DFT results

TiBi (P63/mmc), started as NiAs type; optB88-vdW (remark: doubtful: it includes the strain energy of another functional's geometry); total energy with respect to the CsCl structure type: -219.0 meV/atom
FeNi (No. 166); MACE-MPA-0 (machine-learned potential); total energy with respect to the CsCl structure type: -45.76 meV/atom
L10 FePd; MEAM (force field); total energy with respect to the CsCl structure type: -245.5 meV/atom
PdCu (No. 166); PET-OMat-S (machine-learned potential); total energy with respect to the CsCl structure type: 34.39 meV/atom
NiAl (No. 198); optB88-vdW (remark: doubtful: it includes the strain energy of another functional's geometry); total energy with respect to the CsCl structure type: 22.36 meV/atom
VNi (No. 51); MS-B86bl (remark: doubtful: it includes the strain energy of another functional's geometry); total energy with respect to the CsCl structure type: -151.0 meV/atom
ThBi (P63/mmc); DFT-LDA (remark: doubtful: it includes the strain energy of another functional's geometry); total energy with respect to the CsCl structure type: 105.8 meV/atom
AgSn (No. 99); PET-MAD-S 1.6 (machine-learned potential); total energy with respect to the CsCl structure type: -73.09 meV/atom